{"compound": "Li5CSe2", "space_group": "C2/m", "method": "DFT (PBEsol)", "volume [Å³ per atom]": 15.9}
{"compound": "Zr3Ni2RhAl3", "space_group": "#189", "method": "DFT (r2SCAN)", "volume [Å³ per atom]": 16.4}
{"compound": "GdRhF6", "space_group": "#148", "method": "r2SCAN+rVV10", "largest atomic moment [μB]": 6.84, "magnetisation [T]": 0.73, "lead of parallel spins over the best other order [meV per magnetic atom]": 0.0}
{"compound": "NiBe2Ge", "space_group": "#139", "method": "DFT (r2SCAN)", "volume [Å³ per atom]": 10.6}